Calculations on tetragonal Ag₂ScO₄ (No. 88) (under biaxial strain of +1% in the (001) plane) with PET-OMat-S (machine-learned potential) yield an energy relative to the unstrained structure of 1.679 meV/atom and an average in-plane stress (tensile positive) of 2.251 GPa.
With BLYP, we obtain for monoclinic GaAu (No. 11) (remark: doubtful: it includes the strain energy of another functional's geometry) a ΔHf of -0.08 eV atom⁻¹.
Calculations on SrCaMo2O8 (I-4) with BEEF-vdW yield a strong-absorption onset (α = 10 μm⁻¹) of 3.978 eV, a reflectance R at λ = 589 nm of 14.72 %, a refractive index at 589 nm of 2.245, a k at 589 nm of 0.000, a refractive index at 193 nm of 2.203 and a k at 193 nm of 0.704.
Calculations on tetragonal Ni₂Ru₄Lu₅La (No. 139) with hybrid DFT (HSE06) yield a lowest zone-centre optic mode frequency (negative when imaginary) of 50.19 cm-1.
With DFT (PBEsol), we obtain for monoclinic GaAgY (No. 12) a Debye temperature (elastic) of 298.2 K.
With PET-MAD-S 1.6 (machine-learned potential), we obtain for Zr2Au2Al3Ga (Fmmm) a bulk modulus of 110 GPa.
Calculations on ZnSiO3 (R32) (-1% biaxial strain in the (0001) plane) with DFT (r2SCAN) yield an average electron effective mass of 0.34 m0.
Calculations on monoclinic Ti₂WTaC₄ (No. 12) with DFT (PBEsol) yield a Debye temperature (elastic) of 699.8 K.
With r²SCAN+D3(BJ)-ATM, we obtain for monoclinic Sn₂NbSe₂S₄ (No. 12) (under biaxial strain of +1.5% in the (001) plane) a mean atomic volume of 24.2 Å^3/atom.
Calculations on C2H8N4O3 (P21/c) (at 1.5 GPa) with HSE06+D3(BJ) yield a computed minimum direct band gap of 7.016 eV.
Calculations on monoclinic CoCaSr₂S₆ (No. 14) (ferromagnetic) with DFT (r2SCAN) yield a magnetic moment per atom of 0.10 μB per atom.
With DFT (r2SCAN), we obtain for SrAl2ZrO6 (R32) (on the lattice of BaAl2ZrO6) (remark: doubtful) a direction-averaged hole mass mh (harmonic mean) of 1.653 m0.